Calculated properties

With DD-r2SCANH, we obtain for Mg2BeCd3Se6 (P3m1) a calculated E_g^dir of 2.404 eV.
With B1WC, we obtain for SiGe2 (C2221) a calculated E_g^dir of 1.422 eV.
Calculations on InAlO₃ (#161) (biaxially strained by -1.5% in the (0001) plane, cell otherwise fixed) with DD-r2SCANH yield a calculated E_g^dir of 5.594 eV.
With HSE06, we obtain for LaAgTiO₄ (#129) (external pressure of 12 GPa) a calculated E_g^dir of 4.153 eV.